Q: What does r2SCAN+rVV10 give for MoB₄(10-17) (R-3m)?
A: The work function is 4.97 eV.

Q: What does r2SCAN+rVV10 give for SiSF₈ (R3)?
A: The density is 2.47 g/cm³, the energy above competing phases is 72 meV/atom and the cohesive energy is 4.04 eV/atom.

Task: estimate the r2SCAN+U result for Mg9Fe3Al8Si12O48 (C2).
Answer: share of the positive part of the expansion at 300 K that modes with a negative Grüneisen parameter cancel, by r2SCAN+U 0.00 %, mean linear thermal expansion at 300 K in the full quasi-harmonic approximation by r2SCAN+U 10.3 10⁻⁶/K and thermoelastic relaxation strength at 300 K by r2SCAN+U 14.78 parts per thousand

Q: What does DFT-r2SCAN give for NbBSe (P-3m1) (spin-orbit: if heavy)?
A: The resistivity at 300 K of a square wire 8 nm wide in r2SCAN, with any correction for spin-orbit coupling is 49.9 μΩ cm.

Task: estimate the DFT-r2SCAN result for Tl₂AgGa₃Al₄S₁₂ (P2₁) (temperature: 300).
Answer: lattice thermal conductivity in its best direction at 300 K by the Boltzmann equation in r2SCAN 0.57 W/(m K), mean lattice thermal conductivity with one isotope of each element at 300 K by the Boltzmann equation in r2SCAN 0.44 W/(m K), share of the heat-carrying phonons' scattering that is by four-phonon collisions at 300 K by the Boltzmann equation in r2SCAN 18.8 %, free path beyond which half of the heat is carried at 300 K by the Boltzmann equation in r2SCAN 1.5 nm, lattice thermal conductivity along a at 300 K by the Boltzmann equation in r2SCAN 0.39 W/(m K) and lattice thermal conductivity along b at 300 K by the Boltzmann equation in r2SCAN 0.57 W/(m K)

Task: estimate the anisotropic Eliashberg theory in r2SCAN result for BaNb₆S₈ (P-6).
Answer: superconducting temperature by anisotropic Eliashberg theory in r2SCAN 0.0 K

Q: What does DFT-PBEsol give for Mg6Pd3Sn (P4/mmm)?
A: The phonon-limited resistivity at 300 K along the best direction is 8.53 μΩ cm, the ratio of the highest to the lowest resistivity by direction is 1.57, the phonon-limited resistivity at 77 K by Ziman's formula is 2.01 μΩ cm, the rise of the phonon-limited resistivity with temperature at 300 K is 0.348 % per K, the Drude lifetime of the electrons at 300 K is 11.4 fs and the plasma energy in PBEsol is 6.64 eV.

Q: What does DFT-r2SCAN give for C40 NbSi₂(10-13)?
A: The work function is 4.63 eV.
Experimentally, NbSi2 (P6222) has a work function of 4.34 eV.